First-principles data

According to LDA, the 8-formula-unit perovskite CaTiO3 cell containing 2 Ga in place of Ti and 1 vacant O site (cell relaxed to zero stress, most favorable configuration found, in space group Pm, pseudocubic coordinate system with a ≤ b ≤ c) (remark: not checked against measurements; includes local shifts around the defects) has a mean polar displacement of Ti along a of 0.029 Å, a mean polar displacement of Ti along b of 0.014 Å and a mean polar displacement of Ti along c of 0.000 Å.
According to DD-r2SCAN, substitutional niobium (Nb_C) in carbon in Fd-3m (ground-state configuration in each charge state) has a lowest principal value of the elastic dipole (positive if it expands the crystal) (charge +1, Fermi level at the valence band top) of 19.7 eV, a middle principal value of the elastic dipole (positive if it expands the crystal) (charge +1, Fermi level at the valence band top) of 54.5 eV and a highest principal value of the elastic dipole (positive if it expands the crystal) (charge +1, Fermi level at the valence band top) of 54.5 eV.
At the r2SCAN level, a nitrogen substitutional on oxygen (N_O) in zircon-type hafnium orthosilicate (charge -1, Cs symmetry, atom: the defect's N, with 1 Si and 2 Hf as neighbours) shows a single-atom (Einstein) wavenumber (stiffest axis, with all other atoms held) of 1014 cm-1, a single-atom (Einstein) wavenumber (middle axis, with all other atoms held) of 597 cm-1 and a single-atom (Einstein) wavenumber (softest axis, with all other atoms held) of 360 cm-1.
According to HISS + transition-state theory with a kT/h prefactor, an O₂Si≡Si• centre near the SiO2/Si(001) interface, model 2 (0.9 Å into the amorphous SiO2 from interface 1, total charge 0, reaction: Si• + HCl → Si-Cl + H) (remark: one path at one site in one model; a route with other bond changes is lower; not checked against measurements) has a log10 of the zero-point-corrected forward rate per second (at 125 °C) of 5.0, a log10 of the zero-point-corrected forward rate per second (at 400 °C) of 8.5, a log10 of the zero-point-corrected reverse rate per second (at 125 °C) of 4.6 and a log10 of the zero-point-corrected reverse rate per second (at 400 °C) of 8.3.
At the r2SCAN on r2SCAN+rVV10 geometries level, 2H-MoTe2:Ta (P63/mmc, [Ta] = 4.1×10²⁰ cm⁻³, 3.12% of Mo sites) (periodically doped bulk layered solid, neutral dopants, cell held at the pristine r2SCAN+rVV10 size and shape, no spin-orbit interaction) (remark: the same calculation in HSE06 missed its lab check) shows an optical effective mass along c (undoped host with as many holes in rigid bands) of 2.65 m_e and an optical effective mass perpendicular to c (undoped host with as many holes in rigid bands) of 1.06 m_e.
According to PBEsol, carbon interstitial migration in cassiterite (stannic oxide) (path: the lowest for long-range travel along one line, charge +4) (remark: not checked against measurements) has a migration barrier of 0.75 eV.
According to rev-vdW-DF2, CHCHCHCH adsorbed on TiN(100) exposing both N and Ti atoms has a net Bader charge on the adsorbate of -1.02 e, a work function change on adsorption (one adsorbate per 1.07 nm²) of 0.71 eV and a highest harmonic wavenumber of the adsorbate of 2973 cm-1.
At the r2SCAN on PBEsol geometries level, O atoms randomly occupying interstitial sites in rhodium silicide in Pnma (concentration of 6.0 per 100 host sites) (remark: many defects may have changed form on relaxing) shows a density of states at the Fermi level of 0.31 states/(eV atom).
At the HISS level, the fluorine-on-oxygen substitutional defect in amorphous indium-gallium-zinc oxide (In:Ga:Zn molar ratio of 2:1:3) (3-fold O site, pre-defect distances 1.85/2.10 Å to Zn and 2.15 Å to In) (remark: a learned potential made the glass; not checked against measurements; one site in one model) shows a reaction energy of filling the O vacancy (negative if favourable) (from ½F2, charge 0 when empty and +1 when filled, Fermi level at the conduction band minimum) of -4.54 eV and a reaction energy of filling the O vacancy (negative if favourable) (from ½F2, charge +2 when empty and +1 when filled, Fermi level at the conduction band minimum) of -4.99 eV.
According to rev-vdW-DF2//r2SCAN+rVV10, the reaction O-H* + Sn(NMe2)4 → O-Sn(NMe2)3* + HNMe2 (first ligand exchange) on hydroxylated wurtzite ZnO(0001), with 5.6 bridging OH per nm² (1.08 nm² cell) (remark: r2SCAN+rVV10 missed its lab check on barriers; the polar slab has an unscreened field) has an activation barrier (from the adsorbed state) of 0.19 eV, a transition-state energy (relative to the separated reactants) of -1.74 eV, a reverse barrier (from the adsorbed products) of 0.47 eV and an overall barrier (largest rise from any state to a later one, desorption included) of 0.67 eV.
At the r2SCAN level, an O atom (bonded to 4 Ga; 3.64 Å from the defect) at interstitial H (charge -1; as a hydroxyl; nearest metals Ga at 2.4 Å, Ga at 2.4 Å, Ga at 2.8 Å, Ga at 3.2 Å and Ga at 3.4 Å) in amorphous form of Ga2O3 (remark: not checked against measurements; a learned potential made the glass; metals trap two of the electrons, and in HSE06 such forms are almost never as stable as charge +1; includes a lasting rearrangement of the glass; without the cell's charged background, about 0.2 eV higher per unit of positive charge; with the core hole its sign may differ) shows an initial-state O 1s binding-energy shift (relative to its element's mean in the defect-free film) of -0.20 eV and an initial-state O 1s binding-energy shift (relative to the same atom without the defect) of -0.86 eV.
According to transition-state theory on optB88-vdW//r2SCAN+rVV10, the reaction O-H* + MoCl5 → O-MoCl4* + HCl at a full inhibitor layer of 1-octanethiol (bound by OctSH + OH* → C8H17S* + H2O; 4.5 per nm²) on amorphous Al2O3 with 7.2×10¹⁴ OH/cm² (10 Pa gas pressure, 1.11 nm² cell) (remark: not checked against measurements; a higher saddle may lie on the way; from a constrained structure, not a true saddle; one patch of a glass that a learned potential made; the slab has a lower form; with estimated vibrations) has a log10 of the rate constant of the reaction from the adsorbed state in s⁻¹ (400 °C) of -9.2.
According to transition-state theory on HSE06-D3(BJ)//r2SCAN+rVV10 (no better than guessing on published processes), the initial uptake of tricarbonyl(trimethylenemethane)ruthenium after the inhibitor acetic acid (100 Pa; a full layer wherever it stays) on amorphous Si3N4 film surface (4.3 NH2/nm² and 4.3 NH/nm²) against amorphous SiO2 film surface (4.1 OH/nm²) (under 10 Pa of precursor) (remark: r2SCAN+rVV10 missed its lab check on sticking probabilities; first steps on ideal surfaces, not a film's selectivity; one patch of a glass that a learned potential made; the reference surface relaxed to a lower form; the slab has a lower form; this approach missed its lab check on selectivity; uptake on Si3N4 is rough; uptake on SiO2 may be too high) has a log10 of the uptake rate on Si3N4 over that on SiO2 (150 °C) of -0.1 and a log10 of the uptake rate on Si3N4 over that on SiO2 (250 °C) of 0.2.
At the ωB97M-V//ωB97X-D3(BJ) level, the gas-phase dissociation BMe2(OAc)⁺ → BMe2⁺ + OAc (remark: not checked against measurements) shows a dissociation energy at 0 K of 2.26 eV.
According to LAK with a full core hole on r2SCAN geometries, an O atom (neighbours Zn at 1.92 Å (which has 4 O), In at 2.00 Å (4 O), In at 2.07 Å (6 O)) in amorphous form of InGaZnO4 (quenched sample no. 8, free of defects, convolved with a 1 eV broadening function, energies calibrated on the observed peak of ZnO) (remark: not checked against measurements; a learned potential made the glass) has a peak cross-section of the O K-edge absorption (1st of 4 peaks) of 0.84 Mb, a peak cross-section of the O K-edge absorption (2nd of 4 peaks) of 0.64 Mb, a peak cross-section of the O K-edge absorption (3rd of 4 peaks) of 0.64 Mb and a peak cross-section of the O K-edge absorption (4th of 4 peaks) of 0.45 Mb.
At the r2SCAN-D4/SMD//B3LYP-D4 level, the aqueous-phase scission of the Si-C linkage by HF in the SiF3-CH3 cluster representing a low-κ SiCOH dielectric (explicit solvation by 2 further H2O, 1 mol dm⁻³ etchant, by an associative mechanism) (remark: this method missed its lab check) shows a Gibbs energy barrier at 25 °C (largest rise from the reactants or any minimum reached first) of 122.7 kJ/mol and a log10 of the Eyring rate per bond in s⁻¹ (25 °C, 1 mol/L of etchant) of -8.7.